[r²SCAN hyperfine tensor] diamond NV⁻ colour centre: dipolar coupling b of ¹³C at C1 = 28.6 MHz
[r²SCAN hyperfine tensor] NV⁻ in 3C-SiC with back Sn+Sn+Sn at (+2, +2, −2)% strain: dipolar coupling b of ¹³C at C1 = 23.2 MHz